When Pt on Zn's site in MgZnO2 (space group Pmc21) (an ordered alloy) is calculated with HSE06, the d_min(Pt–O), q = +2 is 2.01 Å, the Pt dopant offset from the lattice site at q = +2 is 0.28 Å, the d_min(Pt–O), q = +1 is 2.05 Å, the Pt dopant offset from the lattice site at q = +1 is 0.39 Å, the d_min(Pt–O), q = 0 is 2.06 Å and the Pt dopant offset from the lattice site at q = 0 is 0.35 Å.
We ran r2SCAN on Ta-site Pt in Aurivillius-phase SrBi₂Ta₂O₉ (space group Cmc2₁) and found that its d_min(Pt–O), q = 0 is 1.93 Å, its Pt dopant offset from the lattice site at q = 0 is 0.10 Å, its d_min(Pt–O), q = -1 is 1.99 Å, its Pt dopant offset from the lattice site at q = -1 is 0.10 Å, its d_min(Pt–O), q = -3 is 2.00 Å and its Pt dopant offset from the lattice site at q = -3 is 0.05 Å.
We ran DD-RSH-CAM on a Pt interstitial defect in ZnInGaO₄ (space group R3m) and found that its d_min(Pt–O), q = 0 is 1.97 Å.
When Dy-site Pt in cubic Dy₂O₃ (on the 24d site with 6 O neighbours at a mean 2.28 Å) is calculated with r2SCAN, the d_min(Pt–O), q = 0 is 2.06 Å, the Pt dopant offset from the lattice site at q = 0 is 0.15 Å, the d_min(Pt–O), q = -1 is 2.01 Å, the Pt dopant offset from the lattice site at q = -1 is 0.85 Å, the d_min(Pt–O), q = -3 is 2.02 Å and the Pt dopant offset from the lattice site at q = -3 is 1.31 Å.
When Ta-site Pt in ferroelectric LiTaO₃ is calculated with HSE06, the d_min(Pt–O), q = -3 is 2.01 Å and the Pt dopant offset from the lattice site at q = -3 is 0.08 Å.
We ran DD-RSH-CAM on La-site Pt in cubic La₂O₃ (space group Ia3̄) (on the 24d site with 6 O neighbours at a mean 2.45 Å) (remark: this charge state isn't settled) and found that its d_min(Pt–O), q = +5 is 1.91 Å, its Pt dopant offset from the lattice site at q = +5 is 0.14 Å, its d_min(Pt–O), q = +3 is 1.90 Å, its Pt dopant offset from the lattice site at q = +3 is 0.09 Å, its d_min(Pt–O), q = +2 is 1.96 Å and its Pt dopant offset from the lattice site at q = +2 is 0.04 Å.